Calculated properties

tetragonal ordered Hf<sub>0.5</sub>Zr<sub>0.5</sub>Ga<sub>3</sub> (P4/mmm), neutral gallium-site vacancy (next to 8 Ga, 2 Hf and 2 Zr), 32-atom host supercell by r²SCAN → average DOS within approximately ±0.4 eV of the Fermi level 0.346 states/eV per atom
trigonal HfZr<sub>3</sub>STe<sub>7</sub> (P3m1), neutral antisite zirconium on the tellurium sublattice (site 4 of 7), 48-atom host supercell by optB88-vdW → average DOS within approximately ±0.4 eV of the Fermi level 0.441 states/eV per atom
tetragonal Ti<sub>3</sub>RuCu<sub>2</sub> (P4/mmm) by r2SCAN+D3(BJ) → average DOS within approximately ±0.4 eV of the Fermi level 0.754 states/eV per atom, spin polarization around the Fermi energy 0.07 %, largest local spin magnetic moment μ<sub>spin</sub> 0.863 μB
rhombohedral K<sub>4</sub>Au<sub>7</sub>Ge<sub>2</sub> (R-3m) by N12 → average DOS within approximately ±0.4 eV of the Fermi level 0.246 states/eV per atom
rhombohedral CuAl<sub>3</sub> (R-3m), mercury incorporated on the aluminum sublattice (site 1 of 4), sublattice concentration 1/24 by OFR2 → average DOS within approximately ±0.4 eV of the Fermi level 0.366 states/eV per atom
tetragonal Mg<sub>4</sub>La<sub>3</sub>Sc (P4/mmm), neutral magnesium-site vacancy (9-fold site), 32-atom host supercell by MS-B86bl → average DOS within approximately ±0.4 eV of the Fermi level 1.099 states/eV per atom
cubic RhCo<sub>2</sub> (Fd-3m) by optPBE-vdW → average DOS within approximately ±0.4 eV of the Fermi level 1.221 states/eV per atom, spin polarization around the Fermi energy -64.95 %, largest local spin magnetic moment μ<sub>spin</sub> 1.819 μB
LaTi2Rh2 (I4/mmm), Ba substituting for La, 1 in 5 by BEEF-vdW → average DOS within approximately ±0.4 eV of the Fermi level 0.950 states/eV per atom